GW (G0W0 from PBE) predicts that B4 magnesium selenide (+3.6% shear strain between [0001] and [11-20]) has a calculated smallest direct gap of 4.088 eV. In experiments on unstrained MgSe (zinc blende, F-43m), the band gap is 4.05 eV (300 K).